1. c-elemental silicon, boron interstitial defect, charge 0, spin 1/2, about Cs symmetry: r2SCAN on HSE06 geometries (remark: this charge is never the stable one) sum of B atomic spin populations 0.36 electrons, sum of Si atomic spin populations 0.64 electrons